| compound | space group | system | theory | typical Co–Co NN distance [Å] | typical nearest-neighbor distance from Co to Si [Å] | typical Si–Si NN distance [Å] |
|---|---|---|---|---|---|---|
| CoSi2 | Fm-3m | randomly placed Si atoms on Co sites, 2.9 per 100 lattice sites, or 9% of the Co sites | PBEsol | 3.76 | 2.25 | 2.60 |